Computed values

According to r2SCAN, K$_{4}$H$_{2}$ClBr (P2/m, monoclinic) (-1.5% (001) biaxial strain) has an elastic strain energy of 1.102 meV/atom and an avg. in-plane stress (+ = tension) of -0.421 GPa. At the PET-MAD-S 1.6 (machine-learned potential) level, Mg$_{4}$ZnS$_{2}$Se$_{3}$ (Imm2, orthorhombic) (+0.75% (001) biaxial strain) shows an elastic strain energy of 0.496 meV/atom and an avg. in-plane stress (+ = tension) of 0.424 GPa.